DFT results

## interstitial C segregated to the IrAl(110)/WC-structured TaN(0001) interface with Ta termination of the TaN, preferred interstitial site, one solute in every 1.14 nm², 9:16 surface cells coincident, 5.9° twist, TaN lattice strained by -0.4% and -4.2%
r²SCAN results
remark: not checked against measurements; an idealized interface, with no sites tried inside the TaN
E_segr vs interstitial solute in bulk IrAl (<0 = bound): -4.38 eV

## N interstitial at the Σ3 (111)[1-10] symmetric tilt grain boundary in CsCl-type IrAl, ground-state interstitial site, Γ = 1/0.62 atoms/nm²
r²SCAN results
remark: not checked against measurements
E_segr vs interstitial solute in bulk IrAl (<0 = bound): -2.52 eV